We ran WC on Nb<sub>3</sub>W<sub>4</sub>(10-11) (R-3m) (slab thickness = 7.7 Å) and found that its density of states within about 0.2 eV of the Fermi level is 0.893 states/eV per atom.
We ran DFT-PBEsol on the (101) surface of TiTa (P4/mmm) (10.3 Å film) and found that its density of states within about 0.2 eV of the Fermi level is 1.568 states/eV per atom.
We ran DFT-PBEsol on Pt<sub>6</sub>Cu<sub>5</sub>Al(010) (Cmmm) (slab thickness = 5.9 Å) and found that its density of states within about 0.2 eV of the Fermi level is 0.712 states/eV per atom.
We ran DFT-PBEsol on Hf<sub>5</sub>MnFe<sub>4</sub>(110) (P4/mmm) (slab thickness = 6.6 Å) and found that its density of states within about 0.2 eV of the Fermi level is 1.118 states/eV per atom, its spin polarisation near the Fermi level is -39.36 % and its largest spin moment on one atom is 2.565 μB.
When AgCu<sub>5</sub>(010) (Cmmm) (slab thickness = 5.5 Å) is calculated with DFT (LDA), the density of states within about 0.2 eV of the Fermi level is 0.355 states/eV per atom.
We ran DFT-PBEsol on Ru<sub>2</sub>Pt<sub>2</sub>NiAl<sub>5</sub>(110) (P4/mmm) (slab thickness = 4.3 Å) (remark: doubtful) and found that its density of states within about 0.2 eV of the Fermi level is 0.835 states/eV per atom.
We ran hybrid DFT (HSE06) on Mn<sub>3</sub>Pt(111) (Pm-3m) (slab thickness = 4.1 Å) and found that its density of states within about 0.2 eV of the Fermi level is 0.580 states/eV per atom and its spin polarisation near the Fermi level is -28.39 %.
We ran TM on Au6Ag2Ge (Cmmm) and found that its density of states within about 0.2 eV of the Fermi level is 0.330 states/eV per atom.